DFT results

r2SCAN+rVV10 gives monolayer MoTe2 on Pb(111) an unrelaxed separation energy per unit area of 0.416 J/m2, a sheet-to-surface distance of 3.462 Å, a work function Φ of the contact of 3.911 eV and a VL shift on addition of the two-dimensional layer of 0.292 eV.
r2SCAN+rVV10 predicts that monoclinic ScAl3N4(010) [wurtzite (11-20)] with a cubic PrH2(111) overlayer (remark: this method failed a lab check: work of separation) has an interfacial work of separation of 1.37 J/m2.
r2SCAN+rVV10 with HSE06 band edges gives Pt(001) on SnO2-ended BaSnO3(001) (cubic perovskite structure) an electron barrier height of 0.79 eV.
r2SCAN predicts that amorphous SiO2/largely crystalline HfO2 with an oxide layer of 50% Po and 50% Ti (remark: a learned potential made the glass) has a thickness added by the inserted layer of 2.803 Å and an excess energy per cation over the crystalline oxide of 0.060 eV.